Computed values

At the r2SCAN on HSE06 geometries level, a nearest-neighbor Ga_Al–V_Al pair in corundum (Al2O3) (charge 0, spin 3/2, about C1 symmetry, nucleus: O with 3 Al at 1.86 to 1.93 Å, 3.28 Å from the atom with the most spin) (remark: a state with opposed spins is lower; the ground state is unsure; in a test radical the isotropic part was over 25% off the all-electron value) shows an isotropic part of the ¹⁷O hyperfine tensor of -29.6 MHz and an electron–nuclear dipolar coupling constant T for ¹⁷O (A∥ = A_iso + 2T) of -36.6 MHz. At the DFT-HSE06 level, C on O's site next to Mg on Hf's site in monoclinic HfO2 [P21/c] (charge 0, spin 1, on the O site with 3 Hf at a mean 2.08 Å, about C1 symmetry, nucleus: O with 3 Hf at 2.13 to 2.18 Å and 1 Mg at 2.29 Å, 2.68 Å from the atom with the most spin) (remark: the ground state is unsure) shows an isotropic part of the ¹⁷O hyperfine tensor of -11.3 MHz, an electron–nuclear dipolar coupling constant T for ¹⁷O (A∥ = A_iso + 2T) of -2.70 MHz, an e²qQ/h for ¹⁷O of 0.97 MHz, an asymmetry parameter of the electric-field-gradient (EFG) tensor of 0.87, an integrated spin magnetization in the atom's Voronoi volume of 0.042 electrons and a s contribution to the site's PAW-sphere spin magnetisation of 0.003 electrons. According to r2SCAN on HSE06 geometries, Au_Ga in beta-Ga2O3 [C2/m, #12] (charge +1, spin 1/2, on the Ga site with 6 O at a mean 2.00 Å, about C1 symmetry, nucleus: O with 2 Ga at 1.84 to 1.93 Å and 1 Au at 2.18 Å, 2.18 Å from the atom with the most spin) (remark: in a test radical the isotropic part was over 25% off the all-electron value) has an isotropic part of the ¹⁷O hyperfine tensor of -102 MHz and an electron–nuclear dipolar coupling constant T for ¹⁷O (A∥ = A_iso + 2T) of -45.0 MHz. According to DD-PBE0 on HSE06 geometries, Mg on Zr's site next to Y on Zr's site in monoclinic ZrO2 [P21/c] (charge 0, spin 1/2, about C1 symmetry, nucleus: O with 3 Zr at 2.07 to 2.14 Å, 2.6 Å from the atom with the most spin) has an isotropic part of the ¹⁷O hyperfine tensor of -6.48 MHz, an electron–nuclear dipolar coupling constant T for ¹⁷O (A∥ = A_iso + 2T) of -6.92 MHz, an e²qQ/h for ¹⁷O of -0.90 MHz and an integrated spin magnetization in the atom's Voronoi volume of 0.038 electrons. At the PBEsol on HSE06 geometries level, a nearest-neighbor Ta_Hf–H_i pair in ordered Hf0.5Zr0.5O2 [Pc, #7] (polar orthorhombic phase, Hf and Zr in alternate (001) planes, charge -1, spin 1/2, about C1 symmetry, nucleus: O with 2 Zr at 2.05 to 2.16 Å, 1 Hf at 2.06 Å and 1 Ta at 2.75 Å, 2.75 Å from the atom with the most spin) shows an isotropic part of the ¹⁷O hyperfine tensor of -10.1 MHz, an electron–nuclear dipolar coupling constant T for ¹⁷O (A∥ = A_iso + 2T) of -0.69 MHz, an e²qQ/h for ¹⁷O of -1.17 MHz and an integrated spin magnetization in the atom's Voronoi volume of 0.010 electrons. According to DFT-HSE06, a nearest-neighbor B_Mg–B_Mg pair in rock-salt MgO (charge -1, spin 1/2, about C2v symmetry, nucleus: O with 1 B at 1.50 Å and 5 Mg at 2.10 to 2.24 Å, 1.5 Å from the atom with the most spin, mean of 2 alike) has an isotropic part of the ¹⁷O hyperfine tensor of -2.67 MHz, an electron–nuclear dipolar coupling constant T for ¹⁷O (A∥ = A_iso + 2T) of -6.17 MHz, an e²qQ/h for ¹⁷O of -3.84 MHz, an asymmetry parameter of the electric-field-gradient (EFG) tensor of 0.34, an integrated spin magnetization in the atom's Voronoi volume of 0.034 electrons and a p-projected spin magnetization within the atom's PAW sphere of 0.019 electrons. At the r2SCAN on HSE06 geometries level, a nearest-neighbor P_Si–Y_Hf pair in HfSiO4 [I41/amd, #141] (charge -1, spin 1/2, about C1 symmetry, nucleus: O with 1 P at 1.68 Å and 2 Hf at 2.11 to 2.18 Å, 1.68 Å from the atom with the most spin) (remark: this charge is never the stable one; in a test radical the isotropic part was over 25% off the all-electron value) shows an isotropic part of the ¹⁷O hyperfine tensor of -143 MHz and an electron–nuclear dipolar coupling constant T for ¹⁷O (A∥ = A_iso + 2T) of -25.9 MHz. At the PBEsol on HSE06 geometries level, La on Zr's site next to N on O's site in ZrSiO4 [I41/amd] (charge 0, spin 1, about Cs symmetry, nucleus: O with 1 Si at 1.63 Å and 2 Zr at 2.15 to 2.30 Å, 2.59 Å from the atom with the most spin, mean of 2 alike) (remark: the ground state is unsure) shows an isotropic part of the ¹⁷O hyperfine tensor of -7.27 MHz, an electron–nuclear dipolar coupling constant T for ¹⁷O (A∥ = A_iso + 2T) of -7.59 MHz, an e²qQ/h for ¹⁷O of -2.02 MHz and an integrated spin magnetization in the atom's Voronoi volume of 0.090 electrons. At the DFT-HSE06 level, Ru_Ge in rutile GeO2 (charge 0, spin 1, about D2h symmetry, nucleus: O with 2 Ge at 1.88 Å and 1 Ru at 1.95 Å, 1.95 Å from the atom with the most spin, mean of 2 alike) shows an isotropic part of the ¹⁷O hyperfine tensor of 0.30 MHz, an electron–nuclear dipolar coupling constant T for ¹⁷O (A∥ = A_iso + 2T) of -4.77 MHz, an e²qQ/h for ¹⁷O of 7.28 MHz, an asymmetry parameter of the electric-field-gradient (EFG) tensor of 0.05, an integrated spin magnetization in the atom's Voronoi volume of 0.080 electrons and a p-projected spin magnetization within the atom's PAW sphere of 0.049 electrons.